First-principles data

- In2AgNi3Au2 (C222, #21): r2SCAN heat of formation 0.0 eV atom⁻¹
- CdNa2F6 (Fm-3m, #225): HSE06 heat of formation -1.6 eV atom⁻¹